{"compound": "Cs3Fe2S4", "space_group": "P2/m", "method": "r2SCAN", "magnetic moment [μB/atom]": 0.00}
{"compound": "PdF2", "space_group": "P21/c", "method": "r2SCAN", "magnetic moment [μB/atom]": 0.00}
{"compound": "SiH3F", "space_group": "P21/c", "method": "revPBE+D3", "magnetic moment [μB/atom]": 0.00}
{"compound": "AgCuF3", "space_group": "I4/mcm", "method": "r2SCAN", "magnetic moment [μB/atom]": 0.20}
{"compound": "RbCrF5", "space_group": "P4/m", "method": "r²SCAN+U", "magnetic moment [μB/atom]": 0.00}
{"compound": "GeTe2", "space_group": "Pna21", "method": "HSEsol", "magnetic moment [μB/atom]": 0.00}
{"compound": "NaBiTc2O6", "space_group": "R3", "method": "r2SCAN", "magnetic moment [μB/atom]": 0.00}
{"compound": "VCo3Ni", "space_group": "Cm", "method": "r2SCAN", "magnetic moment [μB/atom]": 0.91}
{"compound": "MgMn(HF2)2F2", "space_group": "P4/mnc", "method": "PBE0", "magnetic moment [μB/atom]": 0.00}
{"compound": "CaAl2Si2O8", "space_group": "P42nm", "method": "r2SCAN", "magnetic moment [μB/atom]": 0.00}
{"compound": "LiCa3Fe2N3", "space_group": "Cccm", "method": "r2SCAN", "magnetic moment [μB/atom]": 0.00}
{"compound": "scheelite-type AgTcO4", "space_group": "I41/a", "method": "r2SCAN", "magnetic moment [μB/atom]": 0.00}
{"compound": "Lu2MnFeO6", "space_group": "P21/c", "method": "r²SCAN+U", "remark": "the magnetic order is undecided", "magnetic moment [μB/atom]": 0.00}
{"compound": "CuTiS2", "space_group": "P-3m1", "method": "r2SCAN", "magnetic moment [μB/atom]": 0.20}
{"compound": "ScPtBi", "space_group": "F-43m", "method": "r2SCAN", "magnetic moment [μB/atom]": 0.00}
{"compound": "Tl2VO3", "space_group": "P21/m", "method": "r²SCAN+U", "remark": "the magnetic order is undecided", "magnetic moment [μB/atom]": 0.17}
{"compound": "ZrV2", "space_group": "P63/mmc", "method": "r2SCAN", "magnetic moment [μB/atom]": 0.34}
{"compound": "Ac2NCl3", "space_group": "Ibam", "method": "r²SCAN+rVV10", "magnetic moment [μB/atom]": 0.00}
{"compound": "CsSr2InCl6", "space_group": "R3", "method": "r²SCAN+rVV10", "magnetic moment [μB/atom]": 0.00}
{"compound": "RbNdS2", "space_group": "R-3m", "method": "PBE", "remark": "4f moments left out", "magnetic moment [μB/atom]": 0.00}
{"compound": "Ba2AgSb", "space_group": "Fm-3m", "method": "r2SCAN", "magnetic moment [μB/atom]": 0.00}
{"compound": "NaInSe2", "space_group": "P63/mmc", "method": "r2SCAN", "magnetic moment [μB/atom]": 0.00}
{"compound": "Hg9Te7", "space_group": "P3m1", "method": "r2SCAN", "magnetic moment [μB/atom]": 0.00}
{"compound": "Y3Cu2Ge3", "space_group": "P-62m", "method": "PBE", "magnetic moment [μB/atom]": 0.00}